| Formula | Space group | System | Method | Remark | Result |
|---|---|---|---|---|---|
| (10-10) TaTi5 surface | P-62m, no. 189 | 4.3 Å film | PET-OMat-S (machine-learned potential) | - | γ_surf 1.65 J/m^2 |
| (10-10) Au2Nb surface | P6/mmm, no. 191 | 8.0 Å film | PBEsol | - | γ_surf 2.19 J/m^2 |
| Ag2AsF5O | Imm2, no. 44 | Se substitutional on O, 1 in 4 | GAM | - | computed largest spacing between adjacent energy levels near the Fermi level 1.073 eV; computed energy gap between occupied and unoccupied states 1.073 eV |
| Hf2N2TiZr | Amm2, no. 38 | neutral Hf antisite on the Zr site, 24-atom cell | r2SCAN | - | average outward displacement of the defect's nearest neighbors -0.025 Å; largest host-atom relaxation distance 0.027 Å |
| HgSb2Se2Cl2 | C2/m | - | PBEsol | - | m_h* (harmonic average over directions) 0.413 m_0; polycrystalline shear modulus in the Voigt-Reuss-Hill approximation 8.57 GPa; Young's modulus (Voigt–Reuss–Hill average) 22.49 GPa; VRH Poisson's ratio 0.313; polycrystalline longitudinal elastic wave velocity v_l 2.318 km/s; polycrystalline transverse sound velocity 1.210 km/s |
| Sn2SrZn2 | P21/m, no. 11 | - | r2SCAN+SOC | - | mean atomic volume 24.2 Å^3/atom |
| Al8FeOs2Ru | Pm, no. 6 | - | HSE06 | doubtful: it includes the strain energy of another functional's geometry | formation energy from the elements -0.49 eV/atom |
| Hf3S3Se2Te | - | sheet | PBEsol | - | ionization potential 5.30 eV |
| (110) pyrite-type O2Pb surface | - | 5.7 Å film | SG4 | - | conduction band minimum below the vacuum level 6.25 eV |
| Mg2S4SeZn3 | Imm2, no. 44 | neutral S monovacancy (site 4 of 4), 30-atom cell, from the pure elements | SOGGA11 | doubtful: it includes the strain energy of another functional's geometry | E_f 2.80 eV |
| (010) Ge4NbTa surface | C2/m, no. 12 | 10.1 Å film | r2SCAN | - | ⟨d_NN⟩ 2.681 Å; slab thickness between the outermost nuclei 8.565 Å; minimum distance between any two atoms 2.623 Å |
| CNTa2 | P-6m2, no. 187 | neutral N monovacancy, 36-atom cell, from the pure elements | r2SCAN | - | E_f 3.68 eV |
| (11-20) NaO surface | P63/mmc, no. 194 | 7.4 Å film | HISS | - | conduction band minimum below the vacuum level 0.78 eV |
| (110) NbPd surface | P4/mmm, no. 123 | 9.8 Å film | PBEsol | - | vacuum work function 4.27 eV |
| beta-B4CaO7 | - | Zn substitutional on B (site 2 of 2), 1 in 16 | PBEsol | - | net μ_spin per cell 1 μB; max. atomic spin moment m_s 0.174 μB |
| YPd2Au8 | C2/m | (100) surface, 21.6 Å film | r2SCAN+rVV10+SOC | - | DOS within ~0.2 eV of E_F 0.375 states/eV per atom |